First-principles data

crystal & symmetry & method & maximum acousto-optic figure of merit M2 for longitudinal waves [10⁻¹⁵ s³/kg] & maximum n⁷p²/(ρv) for Brillouin scattering [10⁻⁹ m² s/kg] & pressure dependence of the mean index of refraction d⟨n⟩/dP [10⁻³ per GPa] & highest photoelastic stress coefficient [per TPa] \\
\hline
Zn3Se2S & Cc & r²SCAN+rVV10 & 4.20 & 40.7 & -1.45 & 21.14 \\